When the short-circuited Ru(0001)/Pca2_1-Hf0.5Zr0.5O2(111)/Ru(0001) heterostructure (6 cation planes thick, ordered alloy, hcp Ru strained to fit the film, abrupt single-domain model, polarization counted from cubic fluorite, with 1/2 O removed for each outermost cation at its top interface, polarized away from the top interface) is calculated with r²SCAN+rVV10 (remark: not checked against measurements), the shift in the top-electrode electron injection barrier, referenced to the stoichiometric interface is -0.20 eV.
When the short-circuited Mo(110)/Pca2_1-Hf0.5Zr0.5O2(001)/Mo(110) heterostructure (8 cation planes thick, ordered alloy, bcc Mo strained to fit the film, abrupt single-domain model, polarization counted from cubic fluorite, with 1/6 O removed for each outermost cation at its top interface, polarized toward the top interface) is calculated with PBEsol on r²SCAN+rVV10 geometries (remark: not checked against measurements), the shift in the top-electrode electron injection barrier, referenced to the stoichiometric interface is 0.09 eV.